Within vdW-DF2, SiMe3(NHSiMe3) adsorbed on bare Al(111) (coverage 0.91 per nm², intact) (remark: the same calculation in r2SCAN+rVV10 missed its lab check) is found to have an energy of adsorption, negative when adsorption is favorable of -0.56 eV.
the reactant complex of the gas-phase reaction Ti(N(CH3)2)4 + SiH3NHSiH3 → Ti(N(SiH3)2)(N(CH3)2)3 + HN(CH3)2 (singlet; second reactant: a molecular model of an imide bridge; surface modeled: silicon nitride) was studied in PW6B95-D3(BJ)//ωB97X-D3(BJ) (remark: not checked against measurements), where its H_rel (298 K, separated reactants as zero) equals -29.2 kJ/mol.
an O vacancy near the interface of SiO2 on Si0.5Ge0.5(001) strained to Si (5.7 Å into the amorphous SiO2 from interface 1, total charge 0, reaction: Si-Si + HF → Si-F + H-Si) was studied in hybrid DFT (HSE06) (remark: one path at one site in one model; not checked against measurements), where its ΔE_TS vs. neutral site + HF(g) equals 1.48 eV and its final-state energy relative to the isolated neutral site and gas-phase HF equals -2.38 eV.
The recoil ejection of CuI from the surface of clean Cu(111) + 4.6 I/nm² (kick along the outward normal to the group CuI as a whole with ligands that it shared with its neighbours, which has 9 Cu-Cu and 2 I-Cu bonds to the surface and whose Cu lies 2.22 Å below the highest atom, 0.66 nm² cell at 0 K) was studied in r²SCAN molecular dynamics (remark: not checked against measurements), where its estimated outward translational kinetic energy of emitted CuI far from the surface, given a recoil of 6.109 eV equals 0.15 eV, its estimated outward translational kinetic energy of emitted CuI far from the surface, given a recoil of 6.347 eV equals 0.61 eV and its estimated outward translational kinetic energy of emitted CuI far from the surface, given a recoil of 6.898 eV equals 1.48 eV.
Within r²SCAN+rVV10, a near-interface Ga dangling bond backed by three N, SiO2 on the polar faces of GaN (0.7 Å into the GaN from interface 1, the Ga face, (0001), of GaN against SiO2, total charge 0, reaction: Ga• + H2S → Ga-SH + H) (remark: one path at one site in one model; a route with other bond changes is lower; the released atom ends up bonded, not free; more than one step, with one saddle converged; not checked against measurements) is found to have an energy barrier from the initial state to the transition state of 1.48 eV and an activation energy for the reverse reaction, E_a,r of 0.83 eV.
Within transition-state theory with Eckart tunneling on PBE0-D3(BJ)//ωB97X-D3(BJ), the gas-phase ligand exchange Ti(CH3)2Cp2 + AlH3 → TiH(CH3)2Cp + AlH2Cp (remark: not checked against measurements) is found to have a base-10 logarithm of the limiting high-pressure rate constant k_∞ in cm³ molecule⁻¹ s⁻¹ at 100 °C of -19.0, a base-10 logarithm of the limiting high-pressure rate constant k_∞ in cm³ molecule⁻¹ s⁻¹ at 200 °C of -18.0, a base-10 logarithm of the limiting high-pressure rate constant k_∞ in cm³ molecule⁻¹ s⁻¹ at 300 °C of -17.2 and a base-10 logarithm of the limiting high-pressure rate constant k_∞ in cm³ molecule⁻¹ s⁻¹ at 400 °C of -16.7.
A primary Mg recoil in MgO [Fm-3m] ([-1 0.09 0.76] knock-on in a 184-atom cell at 0 K, 6-fold coordinated by O, launched 37° from the vector to a bonded neighbour, initial line of flight passing 0.5 Å from the Mg atom 2.9 Å ahead) was studied in r²SCAN molecular dynamics (remark: this method missed its lab check in oxides; the damage is inferred, as a replacement chain ran right across the periodic cell; from the kinematics of one head-on collision with a free atom), where its threshold Xe ion energy for any lasting displacement damage equals 134 eV and its threshold electron energy for any lasting knock-on damage equals 520 keV.
Within RPBE//r²SCAN+rVV10, the reaction N(g) → N(surface) on initially bare Nb(110), after adsorbing 19.6 N per nm² (0.92 nm² cell) (remark: r2SCAN+rVV10 missed its lab check) is found to have a mean ΔE_rxn from zero up to this coverage of -7.00 eV.
Within r²SCAN ΔSCF, Cl incorporated on the Te sublattice adjacent to an interstitial H atom in sphalerite-type CdTe (charge 0, atom: Te with 4 Cd at 2.84 to 2.86 Å, 4.6 Å from the defect) (remark: such values missed their lab check, which had only other elements) is found to have a Te 3d binding energy shift with respect to the pristine bulk of 0.09 eV, an initial-state contribution to the Te 3d core-level shift relative to the perfect crystal of 0.09 eV and a final-state term of the Te 3d CLS (referenced to the defect-free bulk) of 0.00 eV.
A Ga atom (bonded to 4 O; 3.08 Å from the defect) at an O vacancy (charge +2; the missing O was bonded to 1 Ga and 3 Zn; nearest metals Zn at 2.2 Å, Zn at 2.4 Å, Zn at 2.8 Å, Ga at 2.9 Å and Ga at 3.1 Å) in amorphous ternary oxide containing gallium and zinc in a mole ratio of 1 to 5 was studied in HSE06 on r²SCAN geometries (remark: such values missed their lab check; a learned potential made the glass; includes a lasting rearrangement of the glass), where its nuclear quadrupole coupling constant C_Q of ⁷¹Ga equals 23.2 MHz.
Substitutional Ru in alpha-Ge (at the measured lattice, charge -1, spin 1/2, about C3v symmetry, nucleus: Ge with 4 Ge at 2.45 Å, 6.23 Å from the atom with the most spin, mean of 3 alike) was studied in hybrid DFT (HSE06) (remark: sensitive to the k-mesh; rough, as it's sensitive to the k-mesh; the isotropic part lacks core polarization), where its isotropic ⁷³Ge hyperfine constant equals -20.0 MHz and its ⁷³Ge dipolar hyperfine constant T (A∥ = a_iso + 2T) equals -0.90 MHz.
Within a collision-limit estimate on CCSD(T)//PBE0-D3(BJ), the gas-phase reaction NiCl2(OMe2) → NiCl2 + Me2O (remark: not checked against measurements; the program warned about an electronic state) is found to have a common logarithm of an upper bound on the high-pressure-limit rate constant in s⁻¹ at 200 °C of 6.1, a common logarithm of an upper bound on the high-pressure-limit rate constant in s⁻¹ at 300 °C of 7.9 and a common logarithm of an upper bound on the high-pressure-limit rate constant in s⁻¹ at 400 °C of 9.2.
An O atom (bonded to 3 Ga; 2.57 Å from the defect) at an O vacancy holding one H (charge +1; as H on metal; the missing O was bonded to 2 Ga and 1 Zn; nearest metals Ga at 1.7 Å, Ga at 1.7 Å, Zn at 2.6 Å, Ga at 3.5 Å and Zn at 3.5 Å) in amorphous In-Ga-Zn oxide (In:Ga:Zn = 2:3:1) was studied in DFT (r2SCAN) (remark: not checked against measurements; a learned potential made the glass; includes a lasting rearrangement of the glass; without the cell's charged background, about 0.2 eV higher per unit of positive charge; with the core hole its sign may differ), where its initial-state contribution to the O 1s binding energy shift from the average over O atoms in the defect-free film equals 0.16 eV and its O 1s binding energy shift in the initial-state approximation, relative to the same atom without the defect equals -0.14 eV.
A surface Zr atom (bonded to 6 O and H; 1.4 Å below the adsorbate-free surface's top heavy atom; one of 3 alike) beside intact adsorbed Si2H6 on bare, unpassivated (-111) surface of the monoclinic polymorph of ZrO2 (adsorbate coverage of 0.75 per nm²) was studied in r²SCAN ΔSCF on r²SCAN+rVV10 geometries (remark: its lab check passed, but had no case like this; its calibration, in a metal, may not carry over; at best metastable, as a reacted form is lower; less sure, as electrons probably drifted into a level that the hole pulls down; less sure for a transition metal in a compound), where its binding energy E_b of the zirconium 3d5/2 level with respect to the vacuum level of the surface without adsorbates (calibrated to one measured line) equals 186.64 eV.
The ligand transfer F* + AlCl(CH3)2 → Cl* + AlF(CH3)2, which hands Cl to the added Zr atom (originally bonded to 6 F; already with 1 Cl in place of as many F) on β-ZrF4(100) with one extra ZrF4 unit (1.54 nm² supercell) was studied in HSE06-D3(BJ)//r²SCAN+rVV10 (remark: r2SCAN+rVV10 missed its lab check on barriers; a lower path may exist), where its activation energy from the adsorbed state equals 0.91 eV, its transition-state energy relative to the separated reactants equals -0.66 eV and its reverse activation barrier relative to the adsorbed products equals 0.76 eV.
Ca on Hf's site next to interstitial Cu in monoclinic HfO2 [P21/c] (in its lowest form at each charge) was studied in DFT (r2SCAN) (remark: not checked against measurements), where its P_min (q = -1, E_F at VBM), lowest principal value of the elastic dipole tensor P_ij (P > 0 for expansion) equals 13.0 eV, its middle eigenvalue of the elastic dipole tensor, charge state -1, E_F at the valence band maximum (positive for lattice expansion) equals 19.0 eV and its maximum eigenvalue of the elastic dipole tensor P_ij for q = -1 and E_F = E_VBM (positive = expansive) equals 21.1 eV.